Calculated properties

According to r2SCAN, an O vacancy with added 2 H near the interface of amorphous HfO2 on amorphous InGa3Zn2O8 (5.8 Å into the amorphous HfO2 from interface 1) (remark: one site in one model; a metastable level in HSE06; the passivant doesn't stay bonded at the defect; the same calculation in HSE06 missed its lab check) has an E(+3/+2) − EV, with EV of amorphous InGa3Zn2O8 of 0.63 eV.